First-principles data

Q: What does HSE06 on r²SCAN geometries give for an In atom (bonded to 5 O; to 6 O without the defect; 2.62 Å from the defect) at an O vacancy holding two H (charge +2; as one H on metal and a hydroxyl; the missing O was bonded to 2 In, 1 Ga and 1 Zn; nearest metals Zn at 2.0 Å, Ga at 2.1 Å, In at 2.6 Å, In at 2.7 Å and Ga at 3.3 Å) in low-density amorphous InGaZnO4 (4.75 g/cm³) (remark: such values missed their lab check, which had only other elements; a learned potential made the glass; the sign means little, as η is near 1)?
A: The quadrupole coupling C_Q of ¹¹⁵In is 227 MHz.